{"formula": "a-InGaZnO₄ (low density, 4.75 g/cc)", "case": "Zn atom (bonded to 4 O; 3.94 Å from the defect) at interstitial H (charge -1; as a hydroxyl; nearest metals Ga at 2.4 Å, Zn at 2.6 Å, In at 2.6 Å, Ga at 3.0 Å and Ga at 3.1 Å)", "xc": "DFT (r2SCAN)", "remark": "not checked against measurements; a learned potential made the glass; metals trap two of the electrons, and in HSE06 such forms are almost never as stable as charge +1; includes a lasting rearrangement of the glass; without the cell's charged background, about 0.2 eV higher per unit of positive charge; with the core hole its sign may differ", "initial-state ΔBE(Zn 1s) vs. the Zn mean in the defect-free film [eV]": 0.02, "initial-state zinc 1s core-electron binding energy minus that of the same atom without the defect [eV]": -0.18}
{"formula": "α-cristobalite SiO₂(101) terminated by 4.9 non-geminal single silanol groups per nm²", "case": "reaction O-BCl2* + H2O + H2O → O-BCl(OH)* + HCl + H2O (co-reactant's ligand exchange; following O-H* + BCl3 → O-BCl2* + HCl; the grafted B is bonded to one O of the surface), 1.63 nm² supercell", "xc": "r2SCAN+rVV10", "remark": "this method missed its lab check on barriers", "Ea from the adsorbed state [eV]": 0.28, "ETS relative to separated reactants [eV]": -1.47, "reverse barrier height with respect to the products in their adsorbed state [eV]": 0.10, "ΔE‡_overall, largest rise from any state to a subsequent one, desorption step included [eV]": 1.23}